With r2SCAN+rVV10, we obtain for rhombohedral K3Bi3TiS8 [R-3m] an enthalpy of formation of -1.0 eV/atom.

Calculations on trigonal TlVAsI6 [P312] with r2SCAN+U+rVV10 yield an enthalpy of formation of -0.5 eV/atom.

With r²SCAN, we obtain for tetragonal SrMg9Ag2 [I4_1/amd] an enthalpy of formation of -0.1 eV/atom.

Calculations on tetragonal SrNi2V2O8 [I4_1cd] with r2SCAN+U yield an enthalpy of formation of -2.3 eV/atom.

Calculations on tetragonal Hf5Fe4In [P4/mmm] with r²SCAN yield an enthalpy of formation of -0.1 eV/atom.

With r²SCAN, we obtain for monoclinic Na2RhNpSe4 [P2/m] an enthalpy of formation of -1.2 eV/atom.

With r2SCAN+U, we obtain for rhombohedral Cu3Mn3O8 [R-3m] an enthalpy of formation of -1.5 eV/atom.

With r²SCAN, we obtain for orthorhombic Ti5TaAl2 [Pbam] an enthalpy of formation of -0.2 eV/atom.

With r²SCAN, we obtain for triclinic SrNb(BO3)2 [P-1] an enthalpy of formation of -2.8 eV/atom.

With r²SCAN, we obtain for Ca2PtGe2Si [Fmmm] an enthalpy of formation of -0.8 eV/atom.

With r²SCAN, we obtain for monoclinic Sc4Mo2In3C3 [C2/c] an enthalpy of formation of -0.6 eV/atom.

Calculations on rhombohedral bismuth nickelate [R3] with r2SCAN+U yield an enthalpy of formation of -1.1 eV/atom.

Calculations on tetragonal Zr5IrCu4 [P4/mmm] with r²SCAN yield an enthalpy of formation of -0.3 eV/atom.

Calculations on K5Y2Si4O13F [P21/m] with r²SCAN yield an enthalpy of formation of -3.0 eV/atom.

With r²SCAN, we obtain for tetragonal Fe6CoSi [P4/mmm] an enthalpy of formation of -0.1 eV/atom.

With r²SCAN, we obtain for tetragonal NiPdZn6 [P4/mmm] an enthalpy of formation of -0.3 eV/atom.

Calculations on NaTlNpCl5 [C2/c] with r2SCAN+rVV10 yield an enthalpy of formation of -2.0 eV/atom.

With r²SCAN, we obtain for monoclinic PrCrO4Cl [C2/m] an enthalpy of formation of -2.5 eV/atom.

Calculations on orthorhombic Ni2AlSi3 [C222_1] with r²SCAN yield an enthalpy of formation of -0.4 eV/atom.

With r2SCAN+rVV10, we obtain for monoclinic BiAlTe3 [P2_1/m] an enthalpy of formation of -0.3 eV/atom.

With r2SCAN+rVV10, we obtain for tetragonal Ca3SnSe4 [P4/mmm] an enthalpy of formation of -1.9 eV/atom.

With r2SCAN+rVV10, we obtain for La3GaN [Imma] an enthalpy of formation of -1.0 eV/atom.

Calculations on monoclinic Li3Fe4CrO8 [C2/m] with r2SCAN+U yield an enthalpy of formation of -1.9 eV/atom.

Calculations on rhombohedral Sr3Pb3SnS8 [R-3m] with r2SCAN+rVV10 yield an enthalpy of formation of -1.3 eV/atom.

Calculations on orthorhombic Mg3Ag4Ga [Immm] with r²SCAN yield an enthalpy of formation of -0.1 eV/atom.

Calculations on orthorhombic Ca2LaAg4 [Immm] with r²SCAN yield an enthalpy of formation of -0.3 eV/atom.

With r2SCAN+rVV10, we obtain for tetragonal C14H4N2O8Zn2 [P4_2/mnm] an enthalpy of formation of -0.6 eV/atom.

Calculations on orthorhombic La2PtAu [Pmc2_1] with r²SCAN yield an enthalpy of formation of -1.1 eV/atom.

Calculations on K2AgVSe4 [Fddd] with r2SCAN+rVV10 yield an enthalpy of formation of -1.0 eV/atom.

With r²SCAN, we obtain for triclinic CuMgP2O7 [P-1] an enthalpy of formation of -2.3 eV/atom.

With r²SCAN, we obtain for orthorhombic rhodium diphosphide [Pnnm] an enthalpy of formation of -0.7 eV/atom.

Calculations on rhombohedral Ba2NiRh [R3m] with r2SCAN+rVV10 yield an enthalpy of formation of -0.1 eV/atom.